First-principles data

Tris(dimethylamino)(methyl)silane adsorbed on bare (111) face of copper (A = 0.88 nm² per cell) was studied in r2SCAN+rVV10, where its shortest distance from the molecule's N to the surface's Cu equals 2.34 Å, its relative lengthening of the molecule's most elongated Si-N bond upon adsorption equals 4 % and its net QTAIM (Bader) charge of the adsorbed species equals 0.01 e.